{"formula": "TiP", "sg": "Fm-3m", "case": "on the lattice of AlP", "xc": "PET-OMat-S (machine-learned potential)", "remark": "without LO-TO splitting", "ω_max(Γ) [cm⁻¹]": 320}
{"formula": "Cu2HgSSnTe3", "sg": "Cm", "xc": "PET-OMat-S (machine-learned potential)", "remark": "without LO-TO splitting", "ω_max(Γ) [cm⁻¹]": 274}
{"formula": "SrPbSO6", "sg": "P312", "xc": "HISS+SOC", "remark": "without LO-TO splitting", "ω_max(Γ) [cm⁻¹]": 797}
{"formula": "Mg2SeTe", "sg": "P4/mmm", "xc": "vdW-DF2", "remark": "without LO-TO splitting", "ω_max(Γ) [cm⁻¹]": 202}
{"formula": "AgAl2Ru2Ti", "sg": "Cmmm", "xc": "PET-OMat-S (machine-learned potential)", "remark": "without LO-TO splitting", "ω_max(Γ) [cm⁻¹]": 321}
{"formula": "LiNbO2", "sg": "P6_3/mmc", "case": "[11-20] axis strained by -3%, remaining dimensions unchanged", "xc": "r2SCAN+D3(BJ)-ATM", "remark": "without LO-TO splitting", "ω_max(Γ) [cm⁻¹]": 743}
{"formula": "AgCu2PS4", "sg": "Pmn21", "case": "+0.8% biaxial strain in the (001) plane", "xc": "PBEsol", "remark": "without LO-TO splitting", "ω_max(Γ) [cm⁻¹]": 487}
{"formula": "HfNiZn2", "sg": "F-43m", "case": "with the lattice vectors of HfPdZn2", "xc": "MACE-MPA-0 (machine-learned potential)", "remark": "without LO-TO splitting", "ω_max(Γ) [cm⁻¹]": 161}